{"formula": "In3GaPAs3(11-20) surface", "sg": "No. 156", "case": "10.5 Å thick layer", "xc": "DFT-HSE06", "surface energy σ [J m-2]": 0.48}